crystal & space group & functional & density of states within about 0.2 eV of the Fermi energy [states/eV per atom] & avg. Fermi velocity v$_F$ [10⁵ m/s] \\
\hline
cubic ZnCuYCa & F$\bar{4}$3m & PBEsol+SOC & 0.622 & 4.625 \\